Computed values

Hf1 N6 Ti4 Zr1 in P-1, neutral interstitial O atom (O_i), 24-atom supercell, referenced to the pure elements / MACE-MPA-0 (machine-learned potential) / defect formation energy: 0.8 eV
Ge1 S1 Se1 Sn1 in R3m, neutral native Sn interstitial (Sn_i), 28-atom supercell, referenced to the pure elements / MS2 (remark: doubtful: it includes the strain energy of another functional's geometry) / defect formation energy: 1.9 eV
Ni17 Th2 in P6_3/mmc, neutral Th vacancy defect (Vac_Th) (18-fold site), in the thorium-rich limit, using a cell of 38 atoms / MACE-MPA-0 (machine-learned potential) / defect formation energy: 5.7 eV
ordered Mg0.5Zn0.5O in P-4m2, neutral Mg vacancy defect (Vac_Mg), 32-atom supercell, referenced to the pure elements / MACE-MPA-0 (machine-learned potential) / defect formation energy: 6.8 eV
ordered Sn0.5Ge0.5O2 in P2/c, neutral O vacancy defect (Vac_O) (next to 2 Ge and 1 Sn), 24-atom supercell, referenced to the pure elements / LDA (remark: doubtful: it includes the strain energy of another functional's geometry) / defect formation energy: 4.2 eV
lanthanum oxyselenide in P-3m1, neutral Se vacancy defect (Vac_Se), 30-atom supercell, referenced to the pure elements / PBEsol / defect formation energy: 4.6 eV
Ge1 Mg2 O6 Si1 in Cm, neutral native O interstitial (O_i), 30-atom supercell, referenced to the pure elements / PBE / defect formation energy: 1.0 eV
Cs4HgCdTe2 in R-3m, neutral Te vacancy, under -2% of biaxial strain in the (0001) plane ({111} on the underlying cubic axes), 32-atom cell, from the pure elements / rev-vdW-DF2 (remark: doubtful: it includes the strain energy of another functional's geometry) / defect formation energy: 3.1 eV
Bi1 Ge2 S5 Sb1 in R3m, neutral antisite Sb on the Bi sublattice (Sb_Bi), 36-atom supercell, referenced to the pure elements / rev-vdW-DF2 / defect formation energy: 0.1 eV
Ga1 Th1 in Pnma, neutral interstitial N atom (N_i), in the gallium-rich limit, using a cell of 32 atoms / PET-MAD-S 1.6 (machine-learned potential) / defect formation energy: -2.4 eV
Bi3 S1 Sb1 Te5 in P1, neutral Te vacancy defect (Vac_Te) (site 5 of 5), 30-atom supercell, referenced to the pure elements / r2SCAN+rVV10 (remark: doubtful: it includes the strain energy of another functional's geometry) / defect formation energy: 1.4 eV
6H-zinc sulfide in P6_3mc, neutral native S interstitial (S_i), in the zinc-rich limit, using a cell of 36 atoms / PBE / defect formation energy: 4.0 eV
ordered GeS0.25Te0.75 in Pm, neutral antisite Te on the Ge sublattice (Te_Ge) (site 4 of 4), 32-atom supercell, referenced to the pure elements / LDA (remark: doubtful: it includes the strain energy of another functional's geometry) / defect formation energy: 0.9 eV
Ag9 Au1 In1 Sn1 in P4mm, neutral antisite Au on the Ag sublattice (Au_Ag) (next to 8 Ag, 2 Au and 2 Sn), 24-atom supercell, referenced to the pure elements / AM05 (remark: doubtful: it includes the strain energy of another functional's geometry) / defect formation energy: -0.1 eV
Bi2 Ge1 Te4, neutral antisite Bi on the Te sublattice (Bi_Te) (next to 3 Ge) in a sheet, +1% in-plane biaxial strain, 28-atom supercell, referenced to the pure elements / r2SCAN (remark: doubtful: it includes the strain energy of another functional's geometry) / defect formation energy: 1.0 eV
Co1 Sc1 Te1 in P-43m, neutral Co vacancy defect (Vac_Co), 24-atom supercell, referenced to the pure elements / MACE-MPA-0 (machine-learned potential) / defect formation energy: 0.4 eV
Ca1 Cd3 in Pm-3m, neutral native Cd interstitial (Cd_i), in the cadmium-rich limit, using a cell of 32 atoms / PET-OMat-S (machine-learned potential) / defect formation energy: -0.7 eV
Si2N2O in Cmc21, neutral Si vacancy, 30-atom cell, from the pure elements / MACE-MPA-0 (machine-learned potential) / defect formation energy: 12.1 eV
S2 Se2 Ta1 W1 in P-6m2, neutral Se vacancy defect (Vac_Se), 24-atom supercell, referenced to the pure elements / PBE (remark: doubtful: it includes the strain energy of another functional's geometry) / defect formation energy: 2.9 eV
copper germanium selenide in Cc, neutral Cu vacancy defect (Vac_Cu) (site 1 of 2), 36-atom supercell, referenced to the pure elements / PET-MAD-S 1.6 (machine-learned potential) / defect formation energy: 0.2 eV
zinc metasilicate in C2/m, neutral Zn vacancy defect (Vac_Zn), 30-atom supercell, referenced to the pure elements / r2SCAN+rVV10 (remark: doubtful: it includes the strain energy of another functional's geometry) / defect formation energy: 5.7 eV
GeO2 in P43212, neutral Ge vacancy, 24-atom cell, O-rich / rev-vdW-DF2 (remark: doubtful: it includes the strain energy of another functional's geometry) / defect formation energy: 6.1 eV
silica in I-4m2, neutral O vacancy defect (Vac_O) (site 1 of 3), in the oxygen-rich limit, using a cell of 30 atoms / SevenNet-0+D3(BJ) (machine-learned potential) / defect formation energy: 5.8 eV
C1 Ge1 Si2 in P-4m2, neutral Ge vacancy defect (Vac_Ge), 32-atom supercell, referenced to the pure elements / SCAN (remark: doubtful: it includes the strain energy of another functional's geometry) / defect formation energy: 0.8 eV
Cu in Fm-3m, neutral Cu vacancy, 27-atom cell, from the pure elements / r2SCAN / defect formation energy: 1.0 eV; vs measured: Cu (Fm-3m): vacancy formation energy 1.28 eV (monovacancy)
ordered Ga0.5Al0.5As in P1, neutral Al vacancy defect (Vac_Al) (site 3 of 3), 24-atom supercell, referenced to the pure elements / MS2 (remark: doubtful: it includes the strain energy of another functional's geometry) / defect formation energy: 4.4 eV
C1 Ru1 Zr2 in P6_3/mmc, neutral native Ru interstitial (Ru_i), 32-atom supercell, referenced to the pure elements / LDA (remark: doubtful: it includes the strain energy of another functional's geometry) / defect formation energy: -0.1 eV
C1 Hf1 N2 Ti2 in P3m1, neutral antisite N on the C sublattice (N_C), 24-atom supercell, referenced to the pure elements / LDA (remark: doubtful: it includes the strain energy of another functional's geometry) / defect formation energy: -2.7 eV
WMoSi4 in P2, neutral W vacancy (site 2 of 3), 36-atom cell, from the pure elements / PET-MAD-S 1.6 (machine-learned potential) / defect formation energy: 2.1 eV
ordered Sn0.5Ge0.5 in P3m1, neutral Sn vacancy defect (Vac_Sn) (site 1 of 4), in the germanium-rich limit, using a cell of 32 atoms / PBE (remark: doubtful: it includes the strain energy of another functional's geometry) / defect formation energy: 1.4 eV
Li3VO4 in Pmn21, neutral O vacancy (site 3 of 3), 32-atom cell, from the pure elements / PBE / defect formation energy: 5.5 eV
InGaAl2N4 in P-42m, neutral Ga-on-In antisite, 32-atom cell, from the pure elements / PBEsol / defect formation energy: -1.5 eV